Simulation summary

At the PBEsol+DMFT level, ZrMoZn4 in F-43m (-0.5% biaxial strain in the (111) plane) shows a max. long-lived d moment (PM state) of 0.220 μ_B, a maximum instantaneous local moment of a d shell of 1.792 μ_B and a mass enhancement factor of 1.125.
At the DFT-LDA level, CaAg₂GeCl₆ in R3 shows a formation energy from the elements of -1.25 eV per atom.